{"formula": "grain-boundary Zr in bcc Mo, S3 (111)[1-10] symmetric tilt boundary", "case": "A = 0.69 nm² per solute", "xc": "RPBE", "remark": "the same calculation in r2SCAN missed its lab check", "min E_seg vs. substitutional solute in bulk Mo (E_seg < 0: segregation favored) [eV]": -0.49}